DFT results

tetragonal Rb$_{2}$TiClBr$_{5}$ [I4mm, tetragonal], using the Rb$_{2}$ZrClBr$_{5}$ cell parameters
functional: r2SCAN0
theoretical smallest direct gap: 3.792 eV
median energy of the optical transitions: 10.12 eV

Y2Mn3NiSi4 [P-4m2]
functional: PET-OMat-S (machine-learned potential)
bulk modulus: 134 GPa

PbSn2CdS4 [P2/m]
functional: DFT (r2SCAN)
theoretical band gap: 0.00 eV

monoclinic BaSCl [C2/m, monoclinic]
functional: r2SCAN+rVV10
theoretical band gap: 2.58 eV

orthorhombic HfIrCu [Cmcm, orthorhombic]
functional: r2SCAN+rVV10
volume: 15.9 Å³ per atom

trigonal Mg$_{2}$Hg$_{4}$SSe$_{5}$ [P3m1, trigonal], biaxially strained by -3% in the (0001) plane
functional: DFT (r2SCAN)
volume: 27.0 Å³ per atom

rhombohedral ordered In$_{0.5}$Al$_{0.5}$P$_{0.75}$Sb$_{0.25}$ [R3m, rhombohedral], biaxially strained by -2% in the (11$\bar{2}$0) plane
functional: DFT (r2SCAN)
volume: 24.4 Å³ per atom

rhombohedral Ga$_{2}$Se$_{2}$Te [R3m, rhombohedral], using the Sb$_{2}$Se$_{2}$Te cell parameters
functional: r2SCAN+rVV10
density of states within about 0.2 eV of the Fermi level: 0.338 states/eV per atom